Calculated properties

Within DFT (PBEsol), TaNi9Sb2 (tantalum nickel antimonide) in P4/mmm is found to have a mean atomic volume of 12 Å³/atom.